monoclinic Ca2RuSn2 (C2/m, #12); DFT (r2SCAN); elastic tensor component C46: -3.2 GPa
monoclinic Sr3Rh2Bi4 (C2/m, #12); r2SCAN+rVV10; elastic tensor component C44: 14.0 GPa; elastic tensor component C55: 15.2 GPa; elastic tensor component C66: 34.8 GPa; elastic tensor component C15: 6.7 GPa; elastic tensor component C25: 5.8 GPa; elastic tensor component C35: -5.8 GPa
monoclinic MnFe3Ga (P21/m, #11); DFT (r2SCAN); elastic tensor component C46: 34.9 GPa
tetragonal NdSe2 (neodymium diselenide) (P4/nmm, #129); DFT (r2SCAN); elastic tensor component C11: 131 GPa; elastic tensor component C12: 62.2 GPa; elastic tensor component C13: 43.4 GPa; elastic tensor component C33: 139 GPa; elastic tensor component C44: 37.0 GPa; elastic tensor component C66: 30.2 GPa
ScTeS (Cmcm); r2SCAN+rVV10; elastic tensor component C11: 89.6 GPa; elastic tensor component C12: 30.1 GPa; elastic tensor component C13: 27.1 GPa; elastic tensor component C22: 79.8 GPa; elastic tensor component C23: 25.8 GPa; elastic tensor component C33: 154 GPa
monoclinic Sc8NiCu2 (C2/m, #12); DFT (r2SCAN); elastic tensor component C11: 111 GPa; elastic tensor component C12: 49.7 GPa; elastic tensor component C13: 54.1 GPa; elastic tensor component C22: 125 GPa; elastic tensor component C23: 51.5 GPa; elastic tensor component C33: 120 GPa
monoclinic UMoO6 (uranyl molybdate) (P21/c, #14); DFT (r2SCAN); elastic tensor component C44: 22.7 GPa; elastic tensor component C55: 31.0 GPa; elastic tensor component C66: 11.1 GPa; elastic tensor component C15: -5.0 GPa; elastic tensor component C25: 4.9 GPa; elastic tensor component C35: -6.4 GPa
monoclinic Sn4As3Se (C2/m, #12); r2SCAN+rVV10; elastic tensor component C44: 25.1 GPa; elastic tensor component C55: 31.7 GPa; elastic tensor component C66: 36.8 GPa; elastic tensor component C15: -0.4 GPa; elastic tensor component C25: -9.3 GPa; elastic tensor component C35: 12.4 GPa
orthorhombic K2Ag2ZrSe4 (C222, #21); r2SCAN+rVV10; elastic tensor component C11: 54.3 GPa; elastic tensor component C12: 14.7 GPa; elastic tensor component C13: 14.0 GPa; elastic tensor component C22: 44.7 GPa; elastic tensor component C23: 14.3 GPa; elastic tensor component C33: 55.8 GPa
orthorhombic Sr2RhPt (Amm2, #38); DFT (r2SCAN); elastic tensor component C11: 104 GPa; elastic tensor component C12: 18.8 GPa; elastic tensor component C13: 43.8 GPa; elastic tensor component C22: 77.3 GPa; elastic tensor component C23: 36.1 GPa; elastic tensor component C33: 67.0 GPa
monoclinic AgAu4Sn (C2/m, #12); DFT (r2SCAN); elastic tensor component C46: -4.2 GPa
BiB3O6 (Pca21); DFT (r2SCAN); elastic tensor component C11: 320 GPa; elastic tensor component C12: 58.4 GPa; elastic tensor component C13: 71.5 GPa; elastic tensor component C22: 315 GPa; elastic tensor component C23: 47.5 GPa; elastic tensor component C33: 349 GPa